Relaxed structures from a DFT study of N on O's site near the interface of amorphous Al2O3 on amorphous InGa3Zn2O8

They can include metastable forms and reference structures, such as a clean host or a free molecule. Learned potentials proposed many of the starting structures, and made any amorphous part.

A periodic cell (Al104Ga60In20NO315Zn40, charge +5), relaxed in HSE06:
540
Lattice="11 11 0 -11 11 0 0 0 25.3497" pbc="T T T"
Ga -2.614 3.913 0.212
O -3.143 9.344 0.206
O 7.865 9.376 0.224
In 2.56 3.879 0.338
O 0.293 9.903 0.293
Ga -2.669 14.974 0.276
O 0.279 20.901 0.277
In 2.542 14.885 0.421
O 5.595 7.17 0.638
Zn -3.534 11.26 0.61
Zn -7.41 11.664 0.647
O -5.389 7.167 0.671
Zn 7.496 11.314 0.701
Zn 3.623 11.681 0.698
Ga -1.419 9.085 0.921
Ga -5.452 16.23 0.92
Ga -1.417 20.101 0.915
Ga 3.452 7.304 0.975
Ga 5.544 16.221 0.967
Ga 3.434 18.322 1.007
O 3.693 5.434 1.115
O -2.071 5.489 1.121
O -2.042 16.51 1.132
O 3.684 16.457 1.145
In -0.04 6.184 1.211
O 1.522 7.697 1.177
O -5.158 14.179 1.15
O 5.8 14.189 1.221
In -0.01 17.208 1.236
O 1.515 18.726 1.195
O -1.978 2.851 1.588
Zn -0.03 2.897 1.619
O -8.006 13.305 1.634
O -2.031 13.866 1.603
O 0.369 1.005 1.712
O -7.712 10.127 1.75
O 0.353 12.023 1.741
O 2.981 13.301 1.704
Zn -0.077 13.902 1.665
O 3.281 10.148 1.801
Zn 1.461 9.63 1.891
Zn -9.559 9.713 1.884
O -2.026 10.523 2.14
O 8.969 10.556 2.143
O -4.724 11.353 2.165
O 6.257 11.372 2.214
O -1.14 7.786 2.316
O -1.133 18.812 2.317
O 0.7 4.512 2.353
O 0.729 15.502 2.352
Ga -4.958 13.098 2.579
Zn -2.716 6.396 2.747
O 3.94 7.793 2.744
Ga 6.021 13.114 2.654
Zn -2.69 17.446 2.748
O -5.03 5.514 2.811
O -7.06 7.823 2.764
O -5.008 16.514 2.763
O -3.76 7.992 3.119
O 7.229 8.015 3.071
Ga -0.709 11.379 3.092
Ga 10.285 11.428 3.087
Zn -2.294 3.651 3.265
Ga -5.392 7.286 3.348
Ga 5.613 7.284 3.327
Zn -2.344 14.677 3.277
In -3.725 10.004 3.44
Ga -8.183 13.04 3.416
Ga -7.144 9.909 3.46
Ga 3.867 9.936 3.498
In 7.282 10.018 3.454
Ga 2.79 13.029 3.482
O 0.36 9.832 3.576
O 0.353 20.869 3.572
O -6.352 13.582 3.815
O 0.924 6.76 3.939
O 4.62 13.558 3.902
Zn -6.272 15.606 3.851
Zn 4.75 15.59 3.937
O 0.933 17.759 3.91
Ga -0.303 19.115 3.947
Ga -0.336 8.088 3.953
O -3.76 13.45 3.958
O 7.265 13.476 3.959
Ga 1.229 4.856 4.072
O -8.122 11.395 4.135
Ga 1.232 15.854 4.083
O 2.872 11.389 4.219
O -1.035 1.832 4.282
O -2.315 5.227 4.297
Zn 2.787 7.161 4.262
O -1.014 12.802 4.265
O -2.296 16.255 4.279
Zn 2.79 18.16 4.29
O -5.584 9.789 4.416
O 5.432 9.788 4.422
O 1.748 2.985 4.535
O 1.713 13.97 4.604
O 3.095 5.237 4.688
O 3.072 16.224 4.704
O -8.065 8.946 5.01
O 2.987 8.913 5.022
O -2.459 10.668 4.99
O 8.532 10.693 4.994
Zn 1.575 10.268 5.069
Zn -9.423 10.376 5.068
O -5.885 7.23 5.17
O 5.185 7.23 5.17
Ga -2.693 12.517 5.195
Ga 8.251 12.532 5.228
Ga -5.494 13.503 5.497
O -0.993 8.084 5.644
Ga 5.375 13.455 5.626
O -5.091 15.309 5.609
O -1 19.045 5.619
O 5.836 15.254 5.693
Zn -0.32 2.918 5.804
O 0.507 4.711 5.827
Zn -0.254 13.882 5.797
O 0.479 15.719 5.824
Ga -6.425 8.862 5.963
Ga 4.651 8.853 5.965
In -3.225 4.945 6.171
O -4.345 12.243 6.184
O 6.587 12.214 6.196
In -3.178 15.985 6.156
Zn 4.821 5.856 6.406
O -2.268 2.86 6.519
In 2.431 3.863 6.461
Zn -0.33 6.351 6.545
O -2.221 13.884 6.461
In 2.401 14.961 6.539
Zn 4.793 16.899 6.464
Zn -0.304 17.358 6.546
O 0.542 21.323 6.648
In -1.986 9.556 6.716
In 9.035 9.571 6.688
O 0.726 10.416 6.746
O -6.947 13.473 6.676
O 3.919 13.406 6.804
O 4.503 10.402 7.035
O -6.509 10.462 7.002
O 7.021 9.163 7.25
O -3.97 9.185 7.287
Ga -4.736 10.835 7.327
O 0.923 2.466 7.39
O -1.89 5.752 7.447
O 1.191 7.169 7.435
Ga 6.276 10.832 7.421
Zn 1.856 11.785 7.431
O 0.953 13.503 7.465
O -1.882 16.796 7.473
O 1.276 18.062 7.466
O -4.731 6.026 7.725
Zn -9.5 11.608 7.685
O -4.731 17.018 7.729
Ga 0.816 19.769 7.687
O 3.601 5.103 7.753
O -6.821 8.05 7.782
O 4.213 7.999 7.841
Ga 0.821 8.882 7.802
O 3.601 16.121 7.791
O 8.72 11.248 8.123
O -2.171 11.28 8.114
Zn 2.751 6.752 8.438
Ga -6.591 12.872 8.355
In -2.99 13.204 8.379
O -0.92 19.844 8.412
O -0.927 8.966 8.513
Ga 4.4 12.936 8.528
In 7.946 13.243 8.482
Ga 3.843 9.732 8.712
Ga -7.184 9.766 8.658
O -4.919 12.136 8.706
Zn 2.799 17.734 8.704
In -4.878 7.823 8.829
In 6.176 7.83 8.818
O -9.009 9.526 8.84
O 6.057 12.157 8.764
O 3.12 11.69 8.895
O -7.927 11.773 8.882
Ga -5.595 15.811 8.921
O 2.049 9.352 9.049
O -3.92 14.929 9.04
Ga 5.383 15.859 8.995
Ga 0.224 2.71 9.097
O -3.953 3.995 9.124
Zn -2.34 5.191 9.219
Ga 0.35 13.683 9.228
Zn -2.247 16.061 9.173
O -1.388 14.206 9.534
O -1.438 3.243 9.559
O -6.605 14.248 9.59
O 0.149 0.887 9.667
O -5.622 9.659 9.695
O 5.439 9.67 9.691
O 4.425 14.32 9.708
O 1.441 3.903 9.821
Ga -1.446 10.927 9.811
Ga 9.49 10.991 9.813
Ga -1.513 7.932 9.922
O 0.149 11.927 9.95
O 1.542 14.947 9.879
Ga -1.522 18.957 9.857
O -3.229 7.32 10.005
O -6.155 6.325 10.053
O -3.26 18.466 10.108
O 5.111 6.097 10.256
O -0.91 6.261 10.292
Zn -9.238 10.965 10.275
Zn 1.832 10.998 10.281
O -1.055 17.254 10.44
Zn -4.736 11.199 10.488
Ga 2.902 3.157 10.64
Zn 6.226 11.232 10.628
O 8.142 12.036 10.629
O 1.987 17.922 10.631
O 2.182 6.758 10.688
O -2.836 11.962 10.66
Ga 3.028 14.386 10.888
O -1.206 9.464 11.038
O -1.193 20.506 10.964
In 0.569 5.278 11.211
In 0.673 16.392 11.19
O -8.178 9.776 11.308
O 2.926 9.844 11.377
Ga 3.796 6.126 11.472
O -8.66 12.652 11.511
O 2.413 12.755 11.524
O -4.943 14.673 11.466
In -1.857 13.588 11.624
In -1.938 2.638 11.69
Zn -2.749 17.422 11.734
Zn -3.288 6.409 11.81
Ga 4.411 17.436 11.84
Ga 2.19 8.309 11.87
Ga 2.1 19.254 11.92
O 3.384 4.372 12.007
O -5.717 11.891 12.098
O 5.279 12.021 12.143
O -0.007 14.478 12.082
O 3.5 15.721 12.095
O -0.099 3.481 12.199
O -2.816 4.557 12.171
O -2.752 15.557 12.168
N -5.305 14.19 12.363
O -4.988 7.124 12.49
Zn -7.464 11.119 12.452
Zn 3.564 11.257 12.521
Ga 0.985 12.571 12.747
O -0.777 0.965 12.82
Ga 0.965 1.482 12.8
O 3.606 7.4 12.804
Ga -1.111 20.24 12.821
Ga -1.113 9.061 12.872
O -2.565 7.942 13.05
O 0.647 8.238 12.955
O -0.864 12.177 13.015
O 3.41 18.512 13.021
O -2.545 18.944 12.97
O 0.548 19.339 13.027
O 0.773 5.584 13.289
O 0.494 16.677 13.295
O -3.62 13.495 13.39
O 1.813 11.05 13.512
Ga 6.185 12.843 13.473
O -9.065 11.072 13.568
Ga -4.678 11.962 13.59
Zn 3.143 3.712 13.726
Ga -4.264 8.374 13.711
O 8.037 13.164 13.657
O 5.99 14.673 13.667
Al -3.218 4.156 13.845
Al 0.247 15.035 13.844
Al -2.892 15.102 13.848
Zn 4.148 15.171 13.798
O 6.683 10.296 13.938
O 1.433 2.769 14.03
Al 0.129 4.077 13.965
O 1.433 13.754 14.038
Ga 7.2 8.604 14.135
O -4.348 10.256 14.181
Al 0.766 7.015 14.277
Al 0.585 18.081 14.322
O -1.132 9.909 14.503
O 9.618 10.027 14.472
Al 3.84 7.458 14.591
Ga 9.375 11.963 14.591
O -1.352 14.822 14.568
O -1.51 4.155 14.657
O -3.507 16.505 14.731
O -3.561 5.664 14.811
Ga -1.174 11.754 14.803
O 4.222 5.63 14.894
Al -7.348 7.551 14.878
O 5.76 7.563 14.907
O 3.404 9.241 15.011
O 4.188 16.779 15.022
Al 2.049 10.457 15.13
O 2.209 6.866 15.222
O -5.194 7.715 15.204
O -7.575 9.355 15.158
Al -8.938 10.521 15.21
O 5.537 12.465 15.221
O -0.607 7.212 15.328
O -5.481 12.41 15.258
O 2.01 17.812 15.266
O -0.788 18.357 15.389
Al 6.487 10.999 15.519
O 3.312 14.479 15.545
Al -5.143 16.732 15.546
O 3.308 3.42 15.613
Al -5.155 5.876 15.688
Al -2.198 6.456 15.71
O -0.467 2.021 15.79
O 0.939 4.373 15.754
Al 1.632 13.497 15.824
O 0.836 15.292 15.811
Al -2.349 17.563 15.833
Al 1.438 2.546 15.902
Al 2.615 5.206 15.876
O 8.044 8.302 15.906
O -2.695 11.484 15.885
Al 2.534 16.169 15.867
Al -0.929 8.892 16.031
Al -4.458 11.13 16.035
O 8.126 11.428 16.02
O 2.443 11.926 16.03
O -0.249 12.857 16.037
Al -1.032 20.083 16.011
O 0.705 20.68 16.008
O 0.772 9.628 16.079
O -8.706 12.012 16.116
O -2.642 8.187 16.161
Al -6.224 13.689 16.302
Al 4.805 13.769 16.253
Al -1.314 3.561 16.425
Al -0.942 14.659 16.375
O -5.108 15.088 16.441
O 5.731 9.783 16.493
O 5.792 15.214 16.519
Al 4.078 9.33 16.649
Al 6.375 8.142 16.836
Al -4.301 8.213 16.849
Al -6.914 9.334 16.841
O -5.232 9.775 16.772
O -2.644 14.011 16.804
O -1.845 16.244 16.875
O -2.021 5.204 16.963
O -7.026 7.615 16.999
O 8.027 13.905 16.976
O -4.147 17.343 17.029
O 4.359 7.655 17.11
O -4.301 6.393 17.248
Al -3.535 15.455 17.274
Al -3.696 4.489 17.412
Al -2.626 12.413 17.391
O 2.735 5.352 17.613
O 3 10.154 17.632
Al 7.998 12.266 17.574
O 2.621 16.294 17.606
O -8.102 10.222 17.667
O -4.279 12.021 17.744
O 4.406 12.975 17.728
O 1.568 2.654 17.804
Al 1.271 9.595 17.81
O -6.692 12.953 17.844
O 1.717 13.578 17.762
Al 1.148 20.658 17.754
Al 2.827 11.991 17.933
Al -8.347 12.037 18.027
O -0.821 20.178 17.986
O -0.667 9.098 18.119
O -0.717 3.472 18.17
Al 3.075 7.008 18.201
O 1.565 7.919 18.228
O -0.5 14.495 18.198
Al 2.847 17.962 18.173
O 1.409 18.989 18.231
O 6.574 11.56 18.317
Al 1.387 4.393 18.409
Al 1.328 15.315 18.421
O 6.921 8.468 18.472
O -10.145 11.261 18.498
O -1.444 11.854 18.512
Al 0.131 12.809 18.495
Al -0.071 1.875 18.616
O 0.232 5.702 18.562
O -4.031 8.473 18.584
O 1.06 11.21 18.56
O 9.388 11.903 18.553
O 0.27 16.729 18.64
Al -1.396 16.067 18.934
Al -1.431 5.045 18.974
Al -3.641 6.771 19.03
Al -0.114 7.402 18.979
Al -5.386 12.641 19.006
O -3.341 15.805 18.994
Al -3.612 17.806 18.972
O -1.877 17.879 19.016
Al -0.15 18.425 18.99
O -3.42 4.803 19.132
O -1.881 6.846 19.119
Al -1.412 10.263 19.349
Al 9.567 10.307 19.326
Al 5.227 12.515 19.266
Al 6.473 10.019 19.431
O -6.342 9.239 19.61
O 4.827 9.313 19.666
O 3.512 11.867 19.692
O 3.624 6.775 19.826
Al -4.603 9.711 19.751
O -8.045 11.816 19.847
O 3.485 17.728 19.782
O 2.029 4.262 20.102
O 6.096 6.389 20.091
O -4.74 13.872 20.123
O 1.992 15.196 20.114
O -4.985 6.406 20.154
O 8.086 10.052 20.195
O -2.911 10.169 20.207
O 0.617 12.887 20.22
O 6.07 13.878 20.154
O 0.497 1.95 20.277
O -5.171 11.433 20.264
Al -9.819 11.195 20.414
Al 1.12 11.146 20.466
Al -6.124 7.73 20.621
O -8.927 9.571 20.557
O 2.182 9.706 20.568
Al -7.317 10.363 20.601
O 5.856 11.43 20.642
Al -4.728 15.655 20.556
Al 6.213 15.659 20.573
O -1.097 4.688 20.691
O 0.329 7.457 20.682
Al 5.05 7.805 20.669
Al 3.867 10.385 20.713
O -1.137 15.731 20.658
O 0.214 18.448 20.721
O -0.423 21.357 20.719
O -0.431 10.327 20.772
Al 3.091 5.49 20.881
Al 3.018 16.442 20.869
Al 1.422 3.018 21.255
O 4.517 4.532 21.349
O -4.623 8.724 21.327
Al 1.404 13.981 21.284
O 4.456 15.562 21.414
Al -4.247 12.662 21.519
Al 6.692 12.784 21.505
Al 0.113 16.792 21.55
Al 0.18 5.801 21.576
Al 1.834 8.147 21.554
O 6.413 8.572 21.559
Al 1.765 19.09 21.563
O -7.34 8.141 21.901
O 3.71 8.272 21.88
Al -3.239 9.639 21.894
Al 7.75 9.571 21.878
O -3.711 4.85 22.041
O 1.95 6.267 21.964
O 8.362 13.334 21.975
O -2.586 13.36 21.974
O -3.689 15.879 22.036
O 1.858 17.2 21.95
Al -2.036 4.174 22.133
Al -2.016 15.216 22.119
O -9.857 11.38 22.224
O 1.139 11.421 22.256
O -8.212 13.451 22.274
O 2.78 13.451 22.3
O 0.564 4.019 22.393
O -6.99 10.899 22.366
O 0.437 14.922 22.385
O 4.026 10.935 22.488
Al -0.239 21.18 22.53
Al -0.251 10.223 22.6
O -3.975 11.107 22.633
Al -6.736 14.34 22.631
O -1.796 9.107 22.743
Al 4.242 14.359 22.692
O -1.765 20.036 22.684
O -1.089 6.053 22.781
O 7.233 11.095 22.844
O -5.263 13.404 22.79
O -1.134 16.937 22.84
O 5.725 13.419 22.861
O 0.914 8.851 23.041
Al -8.401 11.803 22.997
O 0.908 19.809 23.046
Al 2.6 11.815 23.06
O 5.092 6.415 23.302
Al -4.321 5.742 23.448
O -5.881 6.388 23.359
Al -5.57 10.778 23.445
Al -4.335 16.801 23.416
Al -1.646 7.49 23.538
Al -6.725 7.867 23.502
Al 4.303 7.932 23.482
Al 5.495 10.825 23.519
Al 8.565 12.355 23.467
Al -1.647 18.462 23.54
Al -2.156 12.785 23.602
O 10.073 11.477 23.84
O -1.651 3.763 23.926
O -0.885 11.568 23.9
O -3.333 7.125 23.974
O -5.504 9.105 24.037
O -1.653 14.602 23.974
O -3.329 18.137 24.009
Al 0.109 3.978 24.055
O 5.486 9.155 24.114
Al 0.124 14.984 24.081
O -6.827 14.475 24.387
O 4.136 14.475 24.444
O 2.974 8.024 24.636
O -8.823 11.524 24.651
O 2.19 11.545 24.711
Al -5.21 13.537 24.72
O 2.967 19.013 24.655
O -4.295 4.573 24.834
Al 1.14 8.399 24.782
O -3.418 12.88 24.836
Al 5.795 13.59 24.788
O -4.269 15.626 24.803
Al 1.13 19.399 24.791
O -5.827 11.814 24.853
O 5.214 11.852 24.927
O 7.612 12.912 24.866
O 0.611 2.596 25.036
O 0.986 5.151 25.012
O -0.651 7.723 24.988
Al -4.343 8.172 25.023
Al 6.667 8.206 25.043
O 0.988 16.172 25.011
O -0.649 18.704 24.986
O 0.626 13.622 25.09
Al 0.467 0.749 25.182
Al 0.497 11.761 25.254
